| formula | symmetry | case | functional | remark | electronic DOS in a window of about ±0.4 eV centered on the Fermi energy [states/eV per atom] |
|---|---|---|---|---|---|
| Mo2TiHfCN3 | No. 156 | superlattice, 2/2 stacking | GGA-PBE | doubtful | 0.634 |